Simulation summary

When orthorhombic CuYBaSe3 (No. 63) is calculated with HSE, the E_form is -1.84 eV/atom.

We ran vdW-DF3-opt1 on monoclinic seleninyl fluoride (SeOF2) (No. 11) and found that its frequency of the lowest Γ-point optical mode (negative values denote imaginary frequencies) is 56.83 cm⁻¹.

We ran PET-OMat-S (machine-learned potential) on monoclinic Pd2Mg3Ca2 (No. 12) (-1% biaxial strain in the (001) plane) and found that its frequency of the lowest Γ-point optical mode (negative values denote imaginary frequencies) is 73.95 cm⁻¹.

We ran HSE on tetragonal AlPt4Cd3 (No. 139) and found that its E_form is -0.63 eV/atom.

When tetragonal AlAg2Cu (No. 139) (on the lattice of CuAg2In) is calculated with optB88-vdW, the theoretical Eg is 0.00 eV.

We ran r2SCAN+SOC on trigonal WTa5CN5 (No. 156) and found that its mean density of states in a window of roughly ±0.4 eV centred on EF is 0.220 states/eV per atom.

When trigonal Zn3Cd3S2Se4 (No. 156) is calculated with GGA-PBEsol, the second-order elastic constant C13 is 40.69 GPa, the second-order elastic constant C33 is 112.2 GPa, the second-order elastic constant C44 is 17.64 GPa, the Voigt-Reuss-Hill Poisson ratio ν_VRH is 0.344, the aggregate compressional wave velocity VP is 4.073 km s⁻¹ and the vt (polycrystal) is 1.988 km s⁻¹.

We ran r2SCAN+rVV10 on orthorhombic strontium metatantalate (SrTa2O6) (No. 55) (remark: doubtful: it includes the strain energy of another functional's geometry) and found that its E_form is -3.34 eV/atom.

We ran r2SCAN+D3(BJ) on NbWSSe3 (P3m1) (+0.8% biaxial strain in the (0001) plane) and found that its strain perpendicular to the (0001) plane is -0.253 %.

When In5NP2As2 (R3m) (-0.8% biaxial strain in the (0001) plane) is calculated with r2SCAN50, the volume per atom is 23.4 Å3/atom.

We ran r2SCAN+D3(BJ)-ATM on Rb2K2BeP2 (R3m) and found that its hole conductivity effective mass (directional harmonic mean) is 2.241 m_e, its highest zone-center phonon frequency of the computed cell is 877.2 cm⁻¹ and its E_mix (ref. Rb4BeP2 and K4BeP2, both R-3m) is 7.393 meV/atom.

When Mg4HgSTe4 (R3m) is calculated with r²SCAN, the frequency of the lowest Γ-point optical mode (negative values denote imaginary frequencies) is 19.54 cm⁻¹.

We ran GGA-PBEsol on orthorhombic La3Ag2Mg4Ca3 (No. 44) and found that its bulk modulus is 37 GPa.

We ran HSE on orthorhombic PtPdW (No. 63) and found that its frequency of the lowest Γ-point optical mode (negative values denote imaginary frequencies) is 83.96 cm⁻¹.

We ran r2SCAN+rVV10 on rhombohedral SnPb4STe4 (No. 166) and found that its volume per atom is 32.0 Å3/atom.

When Nb5Cr (Cmmm) is calculated with GGA-PBEsol, the frequency of the lowest Γ-point optical mode (negative values denote imaginary frequencies) is 125.6 cm⁻¹.